Simulation summary

At the r2SCAN+rVV10 level, the aluminum telluride AlTe in R$\bar{3}$m (-1.5% biaxial strain parallel to (0001)) shows a ΔE vs. the undeformed cell of 4.080 meV/atom and a direction-averaged in-plane stress σ$_{ip}$ (positive for tension) of -1.416 GPa. At the DFT-r2SCAN level, the yttrium gallium scandium nitride YGa$_{4}$ScN$_{6}$ in P3m1 shows a formation energy of -0.9 eV/atom. According to DFT-r2SCAN, ilmenite MgO$_{3}$Sn has an atomic volume of 11 Å3/atom. At the PET-OMat-S (machine-learned potential) level, V3ZnCu in I4mm shows an atomic volume of 13 Å3/atom. According to PET-OMat-S (machine-learned potential), Zr3NiAuCuAl3 in P-6 has an elastic stiffness c44 of 87.27 GPa, an isotropic Poisson ratio (VRH) of 0.311, a longitudinal wave speed c$_{L}$ in a polycrystal of 5.184 km s⁻¹, a transverse sound velocity v$_{t}$ of the polycrystalline aggregate of 2.713 km s⁻¹ and a θ$_{D}$ from the mean sound velocity of 350.1 K. At the DFT-HSE06 level, the strontium silver sulfide SrAg$_{2}$S$_{2}$ in P$\bar{3}$m1 shows a θ$_{D}$ from the mean sound velocity of 263.4 K. At the DFT-r2SCAN level, the titanium selenide TiSe$_{2}$ in P6$_{3}$mc (-0.8% biaxial strain parallel to (0001)) shows a near-Fermi-level density of states (DOS, window half-width ≈ 0.2 eV) of 0.274 states/eV per atom. At the DFT-r2SCAN level, the cadmium tin selenide Cd$_{3}$SnSe$_{4}$ in I$\bar{4}$2m (+2% uniaxial deformation along [100], cell otherwise fixed) (remark: without LO-TO splitting) shows a top zone-centre optical mode of 167 cm^-1.